Computed values

cubic ScRh$_{3}$B (Pm$\bar{3}$m, No. 221), neutral Rh vacancy, 35-atom cell
functional: r2SCAN meta-GGA
DOS within ~0.4 eV of E$_{F}$: 0.479 states/eV per atom

rhombohedral Y$_{8}$GeAs$_{3}$Te$_{4}$ (R$\bar{3}$m, No. 166)
functional: DFT (PBEsol)
DOS within ~0.4 eV of E$_{F}$: 0.325 states/eV per atom